Crystal & Space group & System & Functional & Remark & Result \\
\hline
α-cristobalite SiO$_{2}$(101) surface with 4.9 single silanol groups per nm² & - & band of the symmetric C-H stretch of CH3 bonded to Si (2 modes per cell) at the reacting site after the step O-H* + SiMe3(OMe) → O-SiMe2(OMe)* + CH4, 1.6 nm² cell & r²SCAN+rVV10 & such values missed their lab check in r2SCAN+rVV10; the product may have lower forms & intensity-weighted mean harmonic frequency 3017 1/cm; Morse-corrected vibrational frequency 2891 1/cm; harmonic wavenumber ν̃ of the deuterated analogue (D instead of H) 2168 1/cm \\
O vacancy near the interface of HfO2/SiO2 on Si(001) (model 2) & - & 2.8 Å into the amorphous SiO2 from interface 3, the second interface of SiO2 with HfO2, at a site bonded to 2 Si & HISS & one site in one model; one charge is only metastable; not converged with the cell's size; the same calculation in HSE06 missed its lab check & +2/0 CTL with respect to the VBM of Si -0.52 eV \\
TiSi & Pnma & free-standing 2.93 nm thick (100) film, 36 atomic layers, both faces Ti-terminated and cut 0.86 Å above the next Si layer, 300 K, current along [001] & r2SCAN & not checked against measurements & ballistic conductance per unit width for a Fermi level shift of -0.2 eV 9.93 G₀/nm; ballistic conductance per unit width for a Fermi level shift of -0.1 eV 7.10 G₀/nm; ballistic conductance per unit width for a Fermi level shift of +0.1 eV 9.83 G₀/nm; ballistic conductance per unit width for a Fermi level shift of +0.2 eV 11.4 G₀/nm \\
cubic aluminum phosphide & - & interstitial fluorine, charge -1, no free-carrier scattering, 1e20 defects/cm³ & r²SCAN + T-matrix and Boltzmann transport & this method missed its lab check on dopants that give free carriers; the defect's scattering is probably a little low; rough, as an atom is too loosely held to be harmonic & phonon thermal conductivity degradation (T = 300 K) 57 %; thermal resistivity increment ΔW (300 K) 12 m K/kW \\
a-GaZnO (Ga:Zn = 5:1) & - & O atom (neighbours Ga at 1.80 Å (which has 4 O), Ga at 1.83 Å (4 O); 2.47 Å from the defect) at interstitial H (charge -1; as H on metal; nearest metals Ga at 1.6 Å, Ga at 1.6 Å, Ga at 2.9 Å, Ga at 3.0 Å and Ga at 3.3 Å) & r2SCAN & not checked against measurements; a learned potential made the glass; usually not the lowest form at this charge; without the cell's charged background, about 0.2 eV higher per unit of positive charge; with the core hole its sign may differ & initial-state O 1s core-level binding energy shift relative to the O average in the defect-free film -1.28 eV; initial-state contribution to the O 1s binding energy shift, referenced to the same atom with no defect present -0.93 eV \\
antiferrodistortive strontium titanate & - & rhodium substitutional on titanium, charge +1, spin 1, about C1 symmetry, nucleus: Ti with 6 O at 1.85 to 2.14 Å, 3.99 Å from the atom with the most spin, mean of 2 alike & PBEsol on HSE06 geometries & hardly checked against measurements for such a metal; some of the distortion may be the host's own & ⁴⁷Ti Fermi contact term a$_{iso}$ 0.45 MHz; ⁴⁷Ti anisotropic hyperfine coupling b (A∥ = a + 2b) -0.04 MHz \\
chlorine substituting for oxygen in amorphous indium gallium zinc oxide (In:Ga:Zn = 3:1:1) & - & at an O site originally bonded to In at 2.06 Å, In at 2.06 Å, In at 2.17 Å & HSE06 (relaxed in HSE06) & a learned potential made the glass; not checked against measurements; one site in one model & Fermi level, counted upwards from the conduction band minimum, at which the ion takes two electrons and parts into a neutral O vacancy and a distant ion (charge +1) 0.39 eV \\
zinc-blende gallium arsenide & - & osmium substitutional on gallium, charge 0, spin 1/2, about C3v symmetry, nucleus: As with 4 Ga at 2.45 to 2.46 Å, 6.24 Å from the atom with the most spin, mean of 3 alike & PBEsol on HSE06 geometries & sensitive to the k-mesh & ⁷⁵As NQCC 8.15 MHz; net spin within the atom's Voronoi cell 0.020 electrons \\
the reaction CH3OH* → CH3* + OH* on Ru(0001) precovered with 2.5 acac per nm² & - & 1.59 nm² cell, acac: acetylacetonate & harmonic transition-state theory on r²SCAN+rVV10//rev-vdW-DF2 & the same calculation in rev-vdW-DF2 missed its lab check on clean surfaces' barriers; the barrier may be too high, as the path starts above the reactants' lowest state; the barrier may be too low, as DFT didn't follow the whole path & log10(k$_{1}$/s⁻¹), forward step, T = 200 °C -1.6; log10(k$_{1}$/s⁻¹), forward step, T = 300 °C 1.2; log10(k$_{1}$/s⁻¹), forward step, T = 400 °C 3.1; log10 of the reverse rate coefficient in s⁻¹ per surface site at 300 °C, for unit coverages of the reacting species -10.8; log10 of the reactive uptake coefficient at 300 °C, excluding site blocking by the layer -7.5 \\
reaction Al(C2H5)2(acac)* → Al(C2H5)(acac)* + C2H5* on Al/Cu-terminated η2-CuAl(001) (axes b < c < a) & - & acac: acetylacetonate & harmonic transition-state theory on r²SCAN+rVV10//rev-vdW-DF2 & the same calculation in rev-vdW-DF2 missed its lab check on barriers; the saddle has no imaginary mode on a rigid slab & log10(k$_{1}$/s⁻¹), forward step, T = 200 °C 7.4; log10(k$_{1}$/s⁻¹), forward step, T = 300 °C 8.2; log10(k$_{1}$/s⁻¹), forward step, T = 400 °C 8.8; log10 of the reverse rate coefficient in s⁻¹ per surface site at 300 °C, for unit coverages of the reacting species 2.4; log10 of the reactive uptake coefficient per gas-surface collision at T = 300 °C 0.0 \\
gas-phase conversion of NbF$_{4}$I to NbF$_{3}$I$_{2}$ via protonolysis by HI with release of HF & - & - & transition-state theory with Eckart tunneling on ωB97M-V//ωB97X-D3(BJ) & this method missed its lab check on rates & log10 of the ratio of reaction rate to collision rate at 100 °C in the high-pressure limit -10.7; log10 of the ratio of reaction rate to collision rate at 200 °C in the high-pressure limit -9.4; log10 of the ratio of reaction rate to collision rate at 300 °C in the high-pressure limit -8.5; log10 of the ratio of reaction rate to collision rate at 400 °C in the high-pressure limit -7.8 \\
Mn impurity in a Σ5(001) twist boundary of FCC Ir & - & substituting for Ir, 2.71 solute atoms per nm² & r²SCAN + Landauer transport & this method missed its lab check on pure metals' clean boundaries; what a magnetic solute adds depends strongly on the functional; may not be converged & spin-up specific resistance 1.44 fΩ m²; RA_↓ 1.64 fΩ m² \\